Simulation summary

crystal & symmetry & theory & remark & result \\
\hline
spinel CdAl2O4 & Fd-3m & an optimally tuned hybrid (PBE-based) & - & tuned percentage of short-range HF exchange 31.0 %; ⟨r²⟩ − ⟨r⟩² of the Wannier function used for tuning 0.94 Å² \\
TaCu$_2$KSe$_4$ & Ama2, no. 40 & HSE06 with spin-orbit coupling & - & minimum direct gap minus fundamental gap from HSE06 with spin-orbit coupling 0.01 eV; E$_g$(HSE06) − E$_g$(HSE06+SOC) 0.02 eV \\
GaSc$_3$O$_6$ & R$\bar{3}$, no. 148 & r2SCAN & - & formation energy -3.4 eV per atom \\
Ir$_3$Bi$_3$O$_{11}$ & Pn$\bar{3}$, no. 201 & r2SCAN & the magnetic order is undecided & max. atomic moment 0.28 μ_B; magnetisation μ$_{0M}$ 0.00 T; unsigned degree of spin polarisation at E$_F$ 0.00 %; E(lowest non-FM order) − E(FM) -10 meV per magnetic atom \\